compound & symmetry & functional & result \\
\hline
Bi$_{3}$In$_{2}$ & P1 & r2SCAN+rVV10 & density of states at the Fermi level with spin-orbit coupling 0.48 per eV per atom \\
Ir$_{7}$Tb$_{4}$Ge$_{6}$ & Im-3m & DFT-r2SCAN & density of states at the Fermi level with spin-orbit coupling 0.34 per eV per atom \\
ZnPd$_{4}$Ba$_{2}$Sb$_{3}$ & P-4m2 & DFT-r2SCAN & density of states at the Fermi level with spin-orbit coupling 0.48 per eV per atom \\
SnCsIBr$_{2}$ perovskite & P4/mmm & r2SCAN+rVV10 & density of states at the Fermi level with spin-orbit coupling 0.001 per eV per atom \\
ordered Hf$_{1.5}$Ti$_{0.5}$InC & P3m1 & DFT-r2SCAN & density of states at the Fermi level with spin-orbit coupling 0.25 per eV per atom \\
ZnNi$_{4}$Sr$_{2}$Sb$_{3}$ & P-4m2 & DFT-r2SCAN & density of states at the Fermi level with spin-orbit coupling 0.53 per eV per atom \\
ZrPd9Bi2 & P4/mmm & DFT-r2SCAN & density of states at the Fermi level with spin-orbit coupling 0.54 per eV per atom \\
ZnNi$_{2}$Ta & P4/mmm & DFT-r2SCAN & density of states at the Fermi level with spin-orbit coupling 0.55 per eV per atom; spin-orbit-corrected cohesive energy E$_{coh}$ 4.76 eV/atom \\
BiZrY & I4/mmm & r2SCAN+rVV10 & density of states at the Fermi level with spin-orbit coupling 0.81 per eV per atom \\
IrBaGe$_{2}$ & Cmcm & DFT-r2SCAN & density of states at the Fermi level with spin-orbit coupling 0.52 per eV per atom \\
Au$_{2}$Ag$_{3}$Sc$_{4}$ & P-3m1 & DFT-r2SCAN & density of states at the Fermi level with spin-orbit coupling 0.76 per eV per atom \\
PtTbGe & Pnma & DFT-r2SCAN & density of states at the Fermi level with spin-orbit coupling 0.42 per eV per atom \\
RuNb$_{4}$Ta$_{4}$ & I4/mmm & DFT-r2SCAN & density of states at the Fermi level with spin-orbit coupling 1.01 per eV per atom; spin-orbit-corrected cohesive energy E$_{coh}$ 7.01 eV/atom \\
Er2Au2In & P4/mbm & DFT-r2SCAN & density of states at the Fermi level with spin-orbit coupling 0.57 per eV per atom \\
DyIr2B2 & Fddd & DFT-r2SCAN & density of states at the Fermi level with spin-orbit coupling 0.40 per eV per atom \\
Pt$_{3}$Rh$_{2}$Ru & P2$_{1}$/m & DFT-r2SCAN & density of states at the Fermi level with spin-orbit coupling 1.32 per eV per atom; spin-orbit-corrected cohesive energy E$_{coh}$ 5.35 eV/atom \\